First-principles data

We ran r2SCAN+rVV10 on tetrakis(dimethylamido)hafnium adsorbed on a full inhibitor layer of methanethiol (bound by MeSH → CH3S* + ½ H2; 6.1 per nm²), less one molecule per cell, on clean Cu(111) surface (in-plane cell area 1.48 nm²) (remark: the inhibitors move aside, over an unknown barrier) and found that its shortest distance from the molecule's N to the surface's Cu is 2.18 Å, its shortest Hf–S distance between the molecule and an inhibitor (Hf in the molecule, S in the inhibitor) is 2.74 Å, its h(Hf) of the precursor above the uppermost heavy atom of the unperturbed layer is 0.6 Å and its q_Bader of the adsorbed molecule is 0.03 e.